gaseous Fe(chd)(CO)2, name: dicarbonyl(1,3-cyclohexadiene)iron; ωB97M-V//ωB97X-D3(BJ) (remark: a ground state's spin is unsure); Fe 3d component of the MO emptied upon vertical ionization: 81 %; C 2p component of the MO emptied upon vertical ionization: 11 %; O 2p component of the MO emptied upon vertical ionization: 5 %; RMS radius of the vertically ionized orbital: 1.2 Å
gaseous Fe(OAc)2, name: bis(acetato)iron; ωB97M-V//ωB97X-D3(BJ); Fe 3d component of the MO emptied upon vertical ionization: 94 %; O 2p component of the MO emptied upon vertical ionization: 4 %; RMS radius of the vertically ionized orbital: 0.9 Å
gaseous FeBr2(CO)2, name: dibromodicarbonyliron; ωB97M-V//ωB97X-D3(BJ); Fe 3d component of the MO emptied upon vertical ionization: 89 %; C 2p component of the MO emptied upon vertical ionization: 5 %; RMS radius of the vertically ionized orbital: 1.1 Å